DFT results

Calculations on a free-standing (111) film of 5 cation layers cut from non-polar orthorhombic (Pbcn) ZrO2 (indexed on a 5.0 × 5.6 × 5.2 Å cell, with 2 H2O taken up on each face per 48 Å² cell) with r2SCAN on r2SCAN+rVV10 geometries (remark: not checked against measurements; the Pbcn crystal isn't quite a minimum; it may have no barrier to the lower form; sensitive to the arrangement of H; only metastable) yield a magnitude of the difference between its faces' vacuum levels of 0.00 eV.